compound & space group & functional & bulk modulus [GPa] \\
\hline
ordered Al₀.₈Ga₀.₂P₀.₂As₀.₈ & R3m & PET-MAD-S 1.6 (machine-learned potential) & 70 \\
ordered Zr₂Al₀.₅Ga₀.₅ & I422 & PBEsol & 110 \\
ordered ZnS₀.₂₅Se₀.₂₅Te₀.₅ & R3m & Stillinger-Weber (force field) & 86 \\
RuRh₂In₂Ga & I4/mmm & HSE06 & 188 \\
SrB₂SiS₆ & P1 & PBEsol & 50 \\
Ca₂ZnAl & Cmcm & PBEsol & 41 \\
CdHg4Te5 & I-4 & PBEsol & 42 \\
Ag2Cd2I3Cl3 & Cm & r²SCAN & 22 \\